Crystal, Case, Method, Remark, "Segregation energy at the most stable site, relative to the most stable site in bulk W (negative = bound) [eV]"
Mg at the Σ3 (111)[1-10] symmetric tilt grain boundary in bcc W, 1.44 solute atoms per nm², r²SCAN, this method missed its lab check, -0.77